HSE06 ΔSCF on r2SCAN+rVV10 geometries predicts that a surface In atom (bonded to 4 O, and to Cl of the adsorbate; 1.0 Å below the adsorbate-free surface's top heavy atom) beside intact adsorbed InCl3 on bare amorphous InGaZnO4 (coverage 0.86 per nm²) (remark: its lab check passed, but had no case like this; one small patch, and a learned potential made the glass) has a core-level In 3d5/2 binding-energy shift (relative to the substrate's own line) of 0.01 eV.

LC-ωPBE-D3(BJ)/SMD//B3LYP-D4 gives aqueous Si-N acid hydrolysis of Si(NH$_2$)(OH)$_2$-NH$_2$ (SiN cluster model) with H$_3$O⁺ (3 further explicit waters, etchant at 1 mol/L, associative path) (remark: this method missed its lab check) a Gibbs energy of the product complex relative to the separated reactants (25 °C) of -94.0 kJ/mol.

DFT (r2SCAN) gives an O atom (bonded to 2 In, 1 Ga and 1 Zn at 1.96 to 2.53 Å) in amorphous indium gallium zinc oxide with an atomic ratio of In:Ga:Zn = 5:1:3 (defect-free, quenched sample 4) (remark: such values missed their lab check; a learned potential made the glass; the sign means little, as η is near 1) a quadrupole coupling C_Q of ¹⁷O of 2.69 MHz and a field-gradient asymmetry η of 0.95.

PBEsol + a wind-force scattering model predicts that the jump of one solute Mg atom into a neighboring Rh vacancy in Rh (Fm-3m) (2.69 Å jump with fractional vector 0, 0.5, 0.5) (remark: the same calculation in r2SCAN missed its lab check; its sign is often wrong in transition metals) has an electron-wind coefficient K, the wind's effective charge times the resistivity (negative if pushed along the electron flow) (current along the jump) of 27 μΩ cm.

DFT (LDA) gives layered hexagonal AlN doped with 33.3 cat% Gd, held flat (clamped to the wurtzite phase's (0001) plane at +3% biaxial strain, one quasi-random Al32Gd16N48 cell) (remark: not checked against measurements) a lattice constant a of 3.427 Å and a lattice constant c of 4.705 Å.

DFT (LDA) gives rutile-phase TiO$_2$ containing 2 Al in place of Ti and 1 vacant O site per 8 formula units (lowest arrangement found, (110) film clamped to the lattice of IrO2, space group Cm, the ideal rutile cell's axes a ≤ b) (remark: the same calculation in PBEsol on the r2SCAN+rVV10 structure missed its lab check) an optical permittivity along a of 5.75, an optical permittivity along b of 5.75 and an optical permittivity along c of 6.14.

r2SCAN+rVV10 gives one nickel atom on free-standing monolayer 1H-MoSe$_2$ with oxygen in place of one selenium of the upper face (at the transition state for passing through) (remark: the path crosses beside the opening) a deformation energy of the sheet of 2.55 eV.

PBE0-D3(BJ) predicts that gaseous LaMeCl2 has a La-C distance (centre to ligand) of 2.421 Å, a La-Cl distance (centre to ligand) of 2.588 Å, an intrinsic atomic orbital charge on the central La of 1.22 e and a Bader charge on the central La of 2.03 e.

r2SCAN+rVV10//rev-vdW-DF2 gives CH$_3$C(CH$_3$)(O)NC(CH$_3$)N* dissociation to CH$_3$C(CH$_3$)NC(CH$_3$)N* + O* at the (111) surface of copper (remark: not checked against measurements) a reaction energy (each species adsorbed separately) of 0.31 eV.

RPBE gives an As dangling bond with one As, one Ga and one In back-bond near the Al$_2$O$_3$/As-terminated In$_{0.5}$Ga$_{0.5}$As(001) interface (1.4 Å into the In0.5Ga0.5As from interface 2, the lower As-terminated (001) face of In0.5Ga0.5As against Al2O3, total charge 0, reaction: As-H → bare As + H in a nearby bond) (remark: one path at one site in one model; the bonds that change differ from those named; the reactants have a lower arrangement; not checked against measurements) an energy of the initial state relative to the neutral passivated site alone of 0.27 eV.

DFT (r2SCAN) gives Zn and Si co-doped wurtzite AlN (16.7% and 16.7% of cation sites, respectively) ((0001) film at +2% biaxial strain, one quasi-random Al32Zn8Si8N48 cell) (remark: not checked against measurements) a lattice constant a of 3.165 Å and a lattice constant c of 4.950 Å.

r2SCAN+rVV10 gives the reaction B-C + H2 → B-H + H-C of one molecule with one B-C bond in amorphous SiBCN with 8% H (modelled as Si28B24N54C8H10) (at one 1.72 Å bond picked for a low transition state, with the attacked B bonded to 1 N and 2 C, and the leaving C to 4 B at angles of 87°, 109° and 119° to the bond) (remark: not checked against measurements; the glass is a bond-switching model; this glass's gap and easiest reactions may be those of defects) an energy of the molecule beside the bond before it reacts (relative to the free gas and the empty glass) of -0.16 eV.

ωB97X-D3(BJ) gives gaseous InMe(OSiH3) (name: methyl(siloxo)indium) a zero-point energy of 1.739 eV.

transition-state theory on r2SCAN+rVV10 gives the reaction O-H* + Hf(NMe2)4 → O-Hf(NMe2)3* + HNMe2 (Hf(NMe2)4 = tetrakis(dimethylamido)hafnium) at a full inhibitor layer of aniline (bound by aniline + OH* → C6H6N* + H2O; 2.7 per nm²), less one molecule per cell, on OH-terminated amorphous TiO$_2$ (4.1 OH nm⁻²) (1.46 nm² cell, gas at 10 Pa) (remark: not checked against measurements; from a constrained structure, not a true saddle; one patch of a glass that a learned potential made; the separated products may be too high; with estimated vibrations) a log10 of the net rate per site in s⁻¹, ignoring competing reactions (150 °C) of 3.0, a log10 of the net rate per site in s⁻¹, ignoring competing reactions (250 °C) of 4.0 and a log10 of the net rate per site in s⁻¹, ignoring competing reactions (350 °C) of 4.0.

r2SCAN on HSE06 geometries gives Vac$_\text{Zr}$ in monoclinic zirconium(IV) oxide (charge -3, spin 1/2, about C1 symmetry, nucleus: Zr with 7 O at 1.92 to 2.32 Å, 2.12 Å from the atom with the most spin) (remark: this charge is never the stable one) a quadrupole coupling eQVzz/h of ⁹¹Zr of -31.6 MHz and a net spin on the atom (in its Voronoi cell) of -0.013 electrons.

LAK predicts that cubic Li$_2$RhAl (F$\bar{4}$3m, no. 216) (r2SCAN structure) has a ballistic conductance per area (across the (001) plane) of 0.816 ×10¹⁵ S/m², a ballistic conductance per area (across the (110) plane) of 0.771 ×10¹⁵ S/m² and a ballistic conductance per area (across the (111) plane) of 0.778 ×10¹⁵ S/m².

DFT (r2SCAN) predicts that C$_\text{i}$ in sapphire (aluminum(III) oxide) (charge 0, C1 symmetry, atom: the defect's C, with 1 O and 2 Al as neighbours) has a single-atom (Einstein) wavenumber (stiffest axis, with all other atoms held) of 1055 cm-1, a single-atom (Einstein) wavenumber (middle axis, with all other atoms held) of 860 cm-1 and a single-atom (Einstein) wavenumber (softest axis, with all other atoms held) of 543 cm-1.

DFT (r2SCAN) gives cubic rocksalt (B1) AlN with 25% indium substitution on the cation sublattice (stress-free, one quasi-random Al36In12N48 cell) (remark: the same calculation in r2SCAN+rVV10 missed its lab check) an energy relative to the wurtzite phase of 563.8 meV per formula unit.

r2SCAN-D4//ωB97X-D3(BJ) gives the gas-phase dissociative ionization e⁻ + IrH2Cl2 → IrHCl2⁺ + H + 2 e⁻ (remark: not checked against measurements) a thermochemical threshold energy at 0 K of 12.19 eV.

r2SCAN+rVV10 predicts that Ruddlesden-Popper-type Ba$_2$HfO$_4$ ((001) film at -2% biaxial strain, space group I4/mmm) (remark: not checked against measurements) has a mean bond length of Ba of 2.842 Å, a shortest bond of Ba of 2.663 Å, an effective coordination number of Ba of 8.8, a largest displacement of Ba from its ideal site of 0.09 Å, a mean bond length of Hf of 2.059 Å and a shortest bond of Hf of 2.035 Å.

transition-state theory on ωB97M(2)//PBE0-D3(BJ) predicts that the gas-phase reaction MoOCl4 + H2O → MoOCl3(OH) + HCl (remark: not checked against measurements; the barrier from the reactants' complex may be much higher) has a log10 of the rate per molecule in s⁻¹ under 100 Pa of the co-reactant (200 °C) of -0.1, a log10 of the rate per molecule in s⁻¹ under 100 Pa of the co-reactant (300 °C) of 0.4 and a log10 of the rate per molecule in s⁻¹ under 100 Pa of the co-reactant (400 °C) of 0.8.

DFT (r2SCAN) predicts that an In atom (bonded to 5 O; 3.55 Å from the defect) at an O vacancy holding one H (charge +1; as H on metal; the missing O was bonded to 2 In, 1 Ga and 1 Zn; nearest metals Ga at 1.9 Å, In at 2.4 Å, In at 2.5 Å, Zn at 2.6 Å and In at 3.4 Å) in amorphous indium gallium zinc oxide with an atomic ratio of In:Ga:Zn = 3:1:1 (remark: not checked against measurements; a learned potential made the glass; without the cell's charged background, about 0.2 eV higher per unit of positive charge; with the core hole its sign may differ) has an initial-state In 1s binding-energy shift (relative to its element's mean in the defect-free film) of 0.20 eV and an initial-state In 1s binding-energy shift (relative to the same atom without the defect) of 0.20 eV.

harmonic transition-state theory on r2SCAN+rVV10//rev-vdW-DF2 predicts that the reaction Al(C2H5)2(acac)* → Al(C2H5)2* + acac* on Al-terminated θ-CuAl2(001) (acac: acetylacetonate) (remark: the same calculation in rev-vdW-DF2 missed its lab check on barriers; the surface itself rearranges; DFT didn't follow the whole path) has a log10 of the forward rate constant in s⁻¹ (200 °C) of 1.9, a log10 of the forward rate constant in s⁻¹ (300 °C) of 4.0, a log10 of the forward rate constant in s⁻¹ (400 °C) of 5.4, a log10 of the backward rate constant in s⁻¹ (300 °C, per site at unit coverages) of 6.0 and a log10 of the reaction probability per collision from the gas (300 °C) of 0.0.

rev-vdW-DF2 predicts that C–O bond scission in CO* to give C* + O* on Ru(0001) at a precoverage of 11.8 O nm⁻² (1.02 nm² cell) has a C-O distance in the transition state (breaking bond) of 1.90 Å, a magnitude of the transition state's imaginary frequency (rigid slab) of 480 cm-1, a net Bader charge on the adsorbate in the transition state of -0.91 e and a zero-point correction to the forward barrier of -0.06 eV.